Co4Sn5 [P-3m1] | DFT (r2SCAN) (remark: the magnetic order is undecided) | site magnetic moment (max.): 2.02 Bohr magnetons | saturation magnetic polarisation Js: 0.37 T | magnitude of the spin polarization at the Fermi level: 37 % | energy change from FM to the most stable non-FM ordering: 0.0 meV per magnetic atom
WRh2O7 [P21] | r2SCAN+rVV10 (remark: the magnetic order is undecided) | site magnetic moment (max.): 0.40 Bohr magnetons | saturation magnetic polarisation Js: 0.17 T | magnitude of the spin polarization at the Fermi level: 22 % | energy change from FM to the most stable non-FM ordering: 0.0 meV per magnetic atom
MgZn2-type Ni3Mo2Si | DFT (r2SCAN) (remark: the magnetic order is undecided) | site magnetic moment (max.): 0.42 Bohr magnetons | saturation magnetic polarisation Js: 0.23 T | magnitude of the spin polarization at the Fermi level: 16 % | energy change from FM to the most stable non-FM ordering: 0.0 meV per magnetic atom
NiZnSb2O5 [P1] | r2SCAN+U+rVV10 | site magnetic moment (max.): 1.67 Bohr magnetons | saturation magnetic polarisation Js: 0.00 T | energy change from FM to the most stable non-FM ordering: -56 meV per magnetic atom
VTe2 [C2/m] | r2SCAN+rVV10 (remark: the magnetic order is undecided) | site magnetic moment (max.): 1.55 Bohr magnetons | saturation magnetic polarisation Js: 0.20 T | magnitude of the spin polarization at the Fermi level: 57 % | energy change from FM to the most stable non-FM ordering: 2.3 meV per magnetic atom
Ga2MoAs4 [P-6m2] | DFT (r2SCAN) | site magnetic moment (max.): 0.64 Bohr magnetons | saturation magnetic polarisation Js: 0.00 T | energy change from FM to the most stable non-FM ordering: -11 meV per magnetic atom
Ni10MnV4 [Immm] | DFT (r2SCAN) (remark: the magnetic order is undecided) | site magnetic moment (max.): 3.13 Bohr magnetons | saturation magnetic polarisation Js: 0.13 T | magnitude of the spin polarization at the Fermi level: 4 % | energy change from FM to the most stable non-FM ordering: 0.0 meV per magnetic atom
MnW2B4 [Immm] | DFT (PBEsol) | site magnetic moment (max.): 1.74 Bohr magnetons | saturation magnetic polarisation Js: 0.32 T | magnitude of the spin polarization at the Fermi level: 10 % | energy change from FM to the most stable non-FM ordering: 7 meV per magnetic atom
K3OsNb2O12B2 [Amm2] | DFT (r2SCAN) | site magnetic moment (max.): 1.05 Bohr magnetons | saturation magnetic polarisation Js: 0.00 T | energy change from FM to the most stable non-FM ordering: -219 meV per magnetic atom
CrMg5As4 [P-3m1] | r2SCAN+rVV10 | site magnetic moment (max.): 3.63 Bohr magnetons | saturation magnetic polarisation Js: 0.23 T | magnitude of the spin polarization at the Fermi level: 100 % | energy change from FM to the most stable non-FM ordering: 19 meV per magnetic atom
Zn6PdV [P4/mmm] | DFT (PBEsol) | site magnetic moment (max.): 1.45 Bohr magnetons | saturation magnetic polarisation Js: 0.00 T | magnitude of the spin polarization at the Fermi level: 0.00 % | energy change from FM to the most stable non-FM ordering: -45 meV per magnetic atom
RuCr2Sb6 [Pmn21] | r2SCAN+rVV10 | site magnetic moment (max.): 3.01 Bohr magnetons | saturation magnetic polarisation Js: 0.00 T | magnitude of the spin polarization at the Fermi level: 0.00 % | energy change from FM to the most stable non-FM ordering: -102 meV per magnetic atom
SnFeMn2Ti2 [P-3m1] | DFT (r2SCAN) | site magnetic moment (max.): 3.14 Bohr magnetons | saturation magnetic polarisation Js: 0.73 T | magnitude of the spin polarization at the Fermi level: 48 % | energy change from FM to the most stable non-FM ordering: 107 meV per magnetic atom
alpha-MnAs [P63/mmc] | DFT (r2SCAN) | site magnetic moment (max.): 3.72 Bohr magnetons | saturation magnetic polarisation Js: 1.23 T | magnitude of the spin polarization at the Fermi level: 7 % | energy change from FM to the most stable non-FM ordering: 71 meV per magnetic atom [experiment: ordered moment 2.7 μB (NiAs type, powder, for Mn, 293 K, magnetic form factor extrapolated to zero scattering vector, neutron diffraction), saturation magnetisation 0.842 T (298 K)]
RuLiO3 [R3c] | DFT (r2SCAN) | site magnetic moment (max.): 1.27 Bohr magnetons | saturation magnetic polarisation Js: 0.00 T | energy change from FM to the most stable non-FM ordering: -219 meV per magnetic atom
Li4Ni3Pd3Nb2O16 [Cm] | r2SCAN+U | site magnetic moment (max.): 1.67 Bohr magnetons | saturation magnetic polarisation Js: 0.00 T | energy change from FM to the most stable non-FM ordering: -3 meV per magnetic atom
VLaS4 [P-1] | r2SCAN+rVV10 (remark: the magnetic order is undecided) | site magnetic moment (max.): 1.54 Bohr magnetons | saturation magnetic polarisation Js: 0.12 T | magnitude of the spin polarization at the Fermi level: 64 % | energy change from FM to the most stable non-FM ordering: 1 meV per magnetic atom
GeMoO4 [P21/c] | DFT (r2SCAN) (remark: the magnetic order is undecided) | site magnetic moment (max.): 0.26 Bohr magnetons | saturation magnetic polarisation Js: 0.00 T | magnitude of the spin polarization at the Fermi level: 0.00 % | energy change from FM to the most stable non-FM ordering: -3 meV per magnetic atom
Fe6La7LiC14 [Amm2] | DFT (r2SCAN) | site magnetic moment (max.): 2.01 Bohr magnetons | saturation magnetic polarisation Js: 0.00 T | magnitude of the spin polarization at the Fermi level: 0.00 % | energy change from FM to the most stable non-FM ordering: -60 meV per magnetic atom
MoInN2 [P42/mmc] | DFT (r2SCAN) (remark: the magnetic order is undecided) | site magnetic moment (max.): 0.14 Bohr magnetons | saturation magnetic polarisation Js: 0.04 T | magnitude of the spin polarization at the Fermi level: 6 % | energy change from FM to the most stable non-FM ordering: 4 meV per magnetic atom
Sc3Sr3Sb4 [P21/m] | DFT (r2SCAN) (remark: the magnetic order is undecided) | site magnetic moment (max.): 0.38 Bohr magnetons | saturation magnetic polarisation Js: 0.04 T | magnitude of the spin polarization at the Fermi level: 77 % | energy change from FM to the most stable non-FM ordering: 1 meV per magnetic atom
ZrFe2Ag2O5 [C2/m] | r2SCAN+U | site magnetic moment (max.): 3.92 Bohr magnetons | saturation magnetic polarisation Js: 0.00 T | magnitude of the spin polarization at the Fermi level: 0.00 % | energy change from FM to the most stable non-FM ordering: -92 meV per magnetic atom
VMg4O5 [C2/c] | r2SCAN+U | site magnetic moment (max.): 2.20 Bohr magnetons | saturation magnetic polarisation Js: 0.00 T | energy change from FM to the most stable non-FM ordering: -146 meV per magnetic atom
Cu2Ni3S4 [P321] | r2SCAN+rVV10 | site magnetic moment (max.): 1.23 Bohr magnetons | saturation magnetic polarisation Js: 0.00 T | magnitude of the spin polarization at the Fermi level: 0.00 %